DFT results

SrPdSn3 [Fmm2] by r²SCAN => density of electronic states g(E) within roughly 0.4 eV on either side of the Fermi level 0.325 states/eV per atom